Calculated properties

Crystal & Symmetry & Case & Method & 50% thermal conductivity accumulation frequency at 100 nm grain size [cm^-1] & 90% thermal conductivity accumulation frequency at 100 nm grain size [cm^-1] \\
\hline
Al2TeSe2 & I41md & at 600 K & r2SCAN+rVV10 & 37 & 139 \\
InGa$_2$MoO$_6$ & C2/c & calculated at 600 K & r2SCAN+U & 80 & 209 \\